{"formula": "CHCHCHC on Rh(211)", "xc": "rev-vdW-DF2", "smallest bond length between C of the adsorbate and Rh of the surface [angstrom]": 1.98, "max. C-C bond length (adsorbate) [angstrom]": 1.45, "d_C–H of the adsorbed species [angstrom]": 1.10}